DFT results

molybdenite (MoS₂) (space group P6₃/mmc, hexagonal), Mo-site K; DD-RSH-CAM; distance from the K atom to its nearest neighbour, S (charge 0) 2.60 Å; displacement of the K atom from the lattice site (charge 0) 0.59 Å; distance from the K atom to its nearest neighbour, S (charge -1) 2.62 Å; displacement of the K atom from the lattice site (charge -1) 0.40 Å; distance from the K atom to its nearest neighbour, S (charge -2) 2.67 Å; displacement of the K atom from the lattice site (charge -2) 0.04 Å
gas-phase reaction Al(CH3CH(CH3)O)(CH3)2 + B(OH)(OSiH3)2 → Al(OB(OSiH3)2)(CH3CH(CH3)O)(CH3) + CH4, second reactant: a molecular model of boron's hydroxyl; surface modeled: silica; PW6B95-D3(BJ)//ωB97X-D3(BJ) (remark: not checked against measurements; the new group bends back onto the metal, which a surface may not allow); reaction enthalpy at 298 K -178.0 kJ/mol
CoCp(CO)2 adsorbed on hydroxylated bixbyite Y2O3(111), with 3.1 bridging OH per nm², not dissociated, surface concentration 0.52E14 cm-2; ωB97M-V//r2SCAN+rVV10 (remark: not checked against measurements; a bond of the surface opens); adsorption energy (negative if bound) -1.61 eV
low-density a-InGaZnO₄ model with ρ = 5.53 g·cm⁻³, Zn atom (bonded to 4 O; 2.96 Å from the defect) at an O vacancy holding one H (charge +1; as H on metal; the missing O was bonded to 1 In and 2 Ga; nearest metals Ga at 1.7 Å, In at 2.2 Å, Ga at 2.5 Å, Zn at 3.0 Å and Ga at 3.5 Å); r²SCAN (remark: such values missed their lab check; a learned potential made the glass); quadrupole coupling C_Q of ⁶⁷Zn -14.5 MHz; field-gradient asymmetry η 0.53
InP, Geᵢ migration, path: the lowest for long-range travel, charge +2; HSE (remark: the same calculation in r2SCAN missed its lab check); lowest principal value of the saddle's elastic dipole less the ground state's orientation average (positive if it expands the crystal) -3.6 eV; middle principal value of the saddle's elastic dipole less the ground state's orientation average (positive if it expands the crystal) 3.9 eV; highest principal value of the saddle's elastic dipole less the ground state's orientation average (positive if it expands the crystal) 3.9 eV
non-crystalline In-Zn oxide of metal composition In:Zn = 2:1, In atom (neighbours O at 2.08, 2.10, 2.10, 2.14 and 2.33 Å; nearest metal Zn at 3.13 Å; 2.52 Å from the defect) at an O vacancy (charge +1; the missing O was bonded to 4 In; nearest metals In at 1.7 Å, In at 2.4 Å, In at 2.5 Å, In at 2.8 Å and Zn at 3.6 Å); HSE06 on r2SCAN geometries (remark: not checked against measurements; a learned potential made the glass; it may ionize in a larger cell; this method's Ga and In couplings were 30 to 70% too small in two measured radicals; the isotropic part lacks core polarization; this form is never the stable one in HSE06); isotropic ¹¹⁵In hyperfine coupling 51.9 MHz; principal ¹¹⁵In hyperfine value (smallest in size) 49.2 MHz; principal ¹¹⁵In hyperfine value (middle in size) 49.4 MHz; principal ¹¹⁵In hyperfine value (largest in size) 57.1 MHz
a-WO₃ surface (4.1 OH nm⁻²) representing the native oxide of tungsten, reaction H2 → H* + H*, A = 1.46 nm² per cell; r2SCAN+rVV10 (remark: not checked against measurements; one patch of a glass that a learned potential made); reaction energy (from the separated reactants to the adsorbed products) 0.95 eV
bare Mo(110), reaction [C8H17S]* + MoCl5 → Cl* + [C8H17S]MoCl4* at a full inhibitor layer of 1-octanethiol (bound by OctSH → C8H17S* + ½ H2; 5.9 per nm²), 1.54 nm² cell; r2SCAN+rVV10 (remark: not checked against measurements); reaction energy (from the separated reactants to the adsorbed products) -1.08 eV; reaction energy (from the separated reactants to the separated products) 1.74 eV
butanal adsorbed on amorphous SiO2 with 2.1 OSiMe3 and 2.1 OH per nm², not dissociated, surface concentration 0.69E14 cm-2; HSE06-D3//r2SCAN+rVV10 (remark: not checked against measurements; one small patch, and a learned potential made the glass; the surface is metastable, as it has a lower form; at best metastable, as a reacted form is lower in r2SCAN+rVV10); adsorption energy (negative if bound) -0.66 eV
zinc-blende Ge₀.₅Si₀.₅, Si-site Ca, ordered cell, q = 0, Ca relaxed off-site, n_def = 1e20 cm⁻³; PBEsol (partly with r2SCAN force constants) + T-matrix and Boltzmann transport (remark: the same calculation in r2SCAN missed its lab check; rough, as its electronic state depends on the k-points; the real, disordered material conducts heat much less well; rough, as an atom is too loosely held to be harmonic; rough, as it relaxed to another structure than r2SCAN's; that move may be an artifact of one k-point; rough, as its distortion may be an artifact of one k-point; sensitive to a small gap between the defect's levels); reduction of the lattice thermal conductivity at 300 K 82 %; added thermal resistivity at 300 K 41 m K/kW
ScAl₃ (space group Pm-3m, cubic), freestanding 1.3 nm (110) film, 9 atomic planes, top and bottom surfaces terminated by aluminum; r²SCAN (remark: this method missed its lab check on elements' work functions); work function 4.14 eV
amorphous In-Ga-Zn oxide (In:Ga:Zn = 3:1:2), O atom (bonded to 1 In, 1 Ga and 2 Zn; 2.77 Å from the defect) at an O vacancy holding one H (charge +1; as H on metal; the missing O was bonded to 1 In and 3 Zn; nearest metals Zn at 2.0 Å, In at 2.1 Å, Zn at 2.4 Å, Zn at 2.5 Å and Zn at 3.4 Å); HSE06 on r2SCAN geometries (remark: such values missed their lab check; a learned potential made the glass); quadrupole coupling C_Q of ¹⁷O 2.80 MHz
Si(111):H with one H per top Si, etch step (*Si)SiH2Cl + H2O(g) → *SiH + SiH2Cl(OH)(g) (H2O breaking the last Si-Si back bond), surface area of 1.15 nm² per cell; r2SCAN+rVV10 (remark: this method missed its lab check on barriers); activation barrier (from the adsorbed state) 1.31 eV; transition-state energy (relative to the separated reactants) 1.10 eV; reverse barrier (from the adsorbed products) 1.98 eV; overall barrier (largest rise from any state to a later one, desorption included) 1.31 eV
Rh (space group Fm-3m), interstitial O at the 1/2⟨110⟩ edge dislocation, Burgers vector 1/2⟨110⟩, line along ⟨112⟩, glide plane (111), one defect per 9.3 Å of line; RPBE on PBEsol geometries (remark: the same calculation in r2SCAN missed its lab check in other metals); binding energy to the dislocation (positive if they attract) 1.24 eV
gas-phase reaction WH6 → WH5 + H; PBE0-D3(BJ) (remark: not checked against measurements); bond dissociation enthalpy at 298 K 264.0 kJ/mol; reaction entropy at 298 K and 1 bar 131 J/(mol K)
clean InAs(111)B-2×2, reaction H2S(g) → SH* + H* (dissociative adsorption) at two atoms of one trimer (bare As and bare As), 1.92 nm² cell; r2SCAN+rVV10 (remark: this method missed its lab check on barriers); activation barrier (from the adsorbed state) 1.60 eV; transition-state energy (relative to the separated reactants) 1.36 eV; overall barrier (largest rise from any state to a later one) 1.60 eV